Calculated properties

| Crystal | Symmetry | System | Method | Cutoff frequency for 50% of the phonon heat transport [cm⁻¹] | Cutoff frequency for 90% of the phonon heat transport [cm⁻¹] |
|---|---|---|---|---|---|
| Zn3BeTe4 | I-42m | at 600 K | r2SCAN+rVV10 | 32 | 77 |
| LaP<sub>5</sub> | P2<sub>1</sub>/m, no. 11 | 300 K | r2SCAN | 51 | 148 |
| ε-Fe<sub>5</sub>Al<sub>8</sub> | - | 600 K | r2SCAN | 81 | 326 |
| Cu2GaAlTe4 | I-4 | at 600 K | r2SCAN+rVV10 | 31 | 73 |
| ZrGe<sub>2</sub>O<sub>6</sub> | P-31m, no. 162 | 300 K | r2SCAN | 100 | 275 |
| Ba<sub>3</sub>InRhO<sub>6</sub> | R-3c, no. 167 | 300 K | r2SCAN | 59 | 173 |
| Cu2CrS4 | P-42m | at 600 K | r2SCAN+rVV10 | 49 | 139 |
| scheelite-type ScVO4 | I41/a | at 300 K | r2SCAN | 112 | 304 |
| CeBS3 | Pna21 | at 300 K | r2SCAN | 40 | 98 |
| BaCoP<sub>2</sub>O<sub>7</sub> | P-1, no. 2 | 600 K | r2SCAN+U | 50 | 353 |
| TlTbTe<sub>2</sub> | R-3m, no. 166 | 300 K | r2SCAN+rVV10 | 28 | 103 |
| AgCuIn<sub>2</sub>Sn<sub>2</sub>S<sub>8</sub> | Imm2, no. 44 | 300 K | r2SCAN | 32 | 136 |
| rock-salt ZnO | - | 300 K | r2SCAN | 74 | 269 |
| Zn2Cr3O8 | P63mc | at 300 K | r2SCAN+U | 75 | 203 |
| Na<sub>4</sub>HgAs<sub>2</sub> | R-3m, no. 166 | 300 K | r2SCAN+rVV10 | 30 | 93 |
| Al<sub>2</sub>GeO<sub>5</sub> | Cmcm, no. 63 | 600 K | r2SCAN | 93 | 441 |
| Sr<sub>2</sub>Mn<sub>2</sub>O<sub>4</sub>Se | Pnma, no. 62 | 300 K | r2SCAN | 45 | 246 |
| LTT La<sub>2</sub>NiO<sub>4</sub> | - | 300 K | r2SCAN+U | 58 | 315 |
| alpha′-Ag<sub>3</sub>In | Pm-3m, no. 221 | 300 K | r2SCAN | 57 | 106 |
| ordered FeSe<sub>0.5</sub>S<sub>0.5</sub> | P4mm, no. 99 | 600 K | r2SCAN+rVV10 | 45 | 127 |
| SrTiGeO<sub>5</sub> | P2<sub>1</sub>/c, no. 14 | 300 K | r2SCAN | 68 | 289 |
| In2GaAs3 | I-4m2 | at 600 K | r2SCAN+rVV10 | 38 | 101 |
| SiTe | Cmc2<sub>1</sub>, no. 36 | 600 K | r2SCAN+rVV10 | 59 | 227 |
| Ho2O2(CN2) | P-3m1 | at 300 K | r2SCAN | 73 | 165 |
| Na2SrMg(PO4)2 | C2/c | at 300 K | r2SCAN | 75 | 242 |
| HgP2 | Pna21 | at 300 K | r2SCAN | 25 | 143 |
| beta-CdUO<sub>4</sub> | - | 300 K | r2SCAN | 59 | 249 |
| TiAl3-type Pd<sub>3</sub>In | I4/mmm, no. 139 | 300 K | r2SCAN | 87 | 148 |
| KLaSiS4 | P21 | at 300 K | r2SCAN+rVV10 | 32 | 194 |
| Ba<sub>6</sub>Te<sub>3</sub>Se<sub>2</sub>S | C2/m, no. 12 | 600 K | r2SCAN+rVV10 | 38 | 81 |
| CaSiO<sub>3</sub>-walstromite | - | 600 K | r2SCAN | 70 | 263 |
| Ge<sub>3</sub>SeS<sub>2</sub> | P2<sub>1</sub>/m, no. 11 | 600 K | r2SCAN+rVV10 | 58 | 109 |